Simulation summary

## one Y atom on free-standing monolayer 1T-PtSe2 with one Pt vacancy, where it lands from below
r2SCAN+rVV10 results
remark: this method missed its lab check; the atom pulls one of the sheet's from its place
height above the mid-plane of the sheet: -1.62 Å